Simulation summary

With r2SCAN+U, we obtain for Sc2GaTiO6 (space group #163) a formation energy from the elements of -3.3 eV per atom. With r2SCAN meta-GGA, we obtain for Mn2CoSi3 (space group #143) a total magnetic moment per atom of 0.7 μB per atom. With r2SCAN meta-GGA, we obtain for Ag11Mg11Fe3AlO3F39 (space group #146) a total magnetic moment per atom of 0.0 μB per atom. Calculations on TiTaMn2 (space group #225) with r2SCAN meta-GGA yield a modulus of rigidity of 85 GPa and an elastic modulus of 224 GPa.